## O vacancy in the vicinity of the a-InGaZnO₄/a-SiO₂ interface (model no. 2), 1.8 Å into the amorphous SiO2 from interface 1, total charge 0, reaction: Si-Si + NH3 → Si-NH2 + H-Si
HISS results
remark: one path at one site in one model; may include a change elsewhere in the stack; more than one step, with one saddle converged; not checked against measurements
forward activation energy: 0.47 eV
activation energy for the reverse reaction, Ea,r: 3.01 eV